DFT results

We ran ωB97M-V//ωB97X-D3(BJ) on the gas-phase dissociative ionization e⁻ + c-C3F6O → C3F5O⁺ (SMILES FC(F)(F)[C]1OC1(F)F) (rearranged) + F + 2 e⁻ (parent molecule: hexafluoropropylene oxide) and found that its minimum energy thermochemically required for the reaction at 0 K is 13.40 eV. We ran r²SCAN+rVV10 on the reaction Ta-O + HF → Ta-F + H-O of one molecule with one Ta-O bond in a-Ta2O5 (bond selected as typical, Ta–O distance 2.07 Å, first shell of 6 O for the attacked Ta and 3 Ta for the leaving O, Ta–O–Ta angles involving the bond 106°, 106°) (remark: barely checked against measurements; a learned potential made the glass; other bonds change too; probably about 0.2 eV too low, to judge by coupled cluster on molecules; the search is unsure in glasses with a metal; the attacked bond doesn't fully break; a higher saddle may lie on the way) and found that its ETS (vs. free gas + empty glass) is 1.31 eV and its E_act with respect to the molecule's most favorable state next to the bond is 1.61 eV. When the dipolar dissociation (DD) channel e⁻ + BBr2(SH) → Br⁻ + [BBr(SH)]⁺ + e⁻ (gas phase) is calculated with ωB97M-V//ωB97X-D3(BJ) (remark: not checked against measurements), the minimum energy thermochemically required for the reaction at 0 K is 7.99 eV. We ran LAK on r²SCAN geometries on an O atom (bonded to 2 In and 2 Zn; 2.70 Å from the defect) at an O vacancy (charge +2; the missing O was bonded to 4 In; nearest metals In at 2.1 Å, In at 2.4 Å, In at 2.5 Å, In at 2.6 Å and Zn at 3.7 Å) in amorphous In-Ga-Zn-O (In:Ga:Zn = 5:1:3) (remark: such values missed their lab check; a learned potential made the glass) and found that its C_Q(¹⁷O) is -3.06 MHz. We ran transition-state theory on rev-vdW-DF2//r²SCAN+rVV10 on the reaction O-[C5H13O2Si]* + HfCp(NMe2)3 → O-Hf(C5H5)(NMe2)2* + [C5H13O2Si]NMe2* (HfCp(NMe2)3 = (cyclopentadienyl)tris(dimethylamido)hafnium) at a full inhibitor layer of trimethoxy(propyl)silane (bound by Si(nPr)(OMe)3 + H* → SiC5H13O2* + CH4O; 2.5 per nm²), less one molecule per cell, on non-crystalline HfO2 with 6.7 surface OH groups per square nanometer (1.19 nm² supercell, gas pressure 10 Pa) (remark: not checked against measurements; a higher saddle may lie on the way; an unconfirmed saddle; one patch of a glass that a learned potential made; with estimated vibrations) and found that its log10[k(250 °C)/s⁻¹] for the adsorbed precursor state reacting is -10.5. We ran a mean-field microkinetic model on r²SCAN+rVV10//rev-vdW-DF2 (worse than guessing on published processes) on thermal ALD of TaSi2 on Si-terminated TaSi2(10-12) using TaF5 and then SiH2I2 (doses: 10 Pa for 2 s then 100 Pa for 10 s, with 5 s purges) (remark: this model missed its lab check; some by-products' volatility is assumed; self-limited growth; the amount may depend on the film's assumed reach) and found that its net per-cycle Si growth at 300 °C is 18 atoms/nm², its net per-cycle Ta growth at 300 °C is 9.2 atoms/nm², its net per-cycle Si growth at 400 °C is 18 atoms/nm² and its net per-cycle Ta growth at 400 °C is 9.2 atoms/nm². When Si2H6 adsorbed on clean Si0.5Ge0.5(100)-p(2×2) with buckled dimers (1.22 nm² supercell, gas pressure 10 Pa) is calculated with transition-state theory on HSE06-D3(BJ)//r²SCAN+rVV10 (remark: not checked against measurements; one random arrangement of the alloy), the base-10 logarithm of the equilibrium fractional coverage of the intact adsorbate at 250 °C, without reactions is -4.3. When an O atom (neighbours Ga at 1.86 Å (which has 4 O), Ga at 1.89 Å (3 O), Ga at 1.90 Å (5 O); 2.91 Å from the defect) at an O vacancy holding one H (charge 0; as H on metal; the missing O was bonded to 3 Ga; nearest metals Ga at 1.7 Å, Ga at 1.8 Å, Ga at 1.9 Å, Ga at 3.3 Å and Ga at 3.3 Å) in amorphous Ga2O3 is calculated with HSE06 on r²SCAN geometries (remark: not checked against measurements; a learned potential made the glass; this form is never the stable one in HSE06), the Fermi contact coupling A_iso of ¹⁷O is -51.1 MHz, the smallest-magnitude principal value of the ¹⁷O hyperfine tensor is -42.1 MHz, the ¹⁷O hyperfine tensor eigenvalue of second-largest magnitude is -42.6 MHz and the ¹⁷O HFC tensor principal value of greatest magnitude is -68.6 MHz.